First-principles data

Si₃C₂ (space group Imm2, #44) (at p = 15 GPa) was studied in PET-MAD-S 1.6 (machine-learned potential), where its volume per atom equals 10.8 Å3/atom.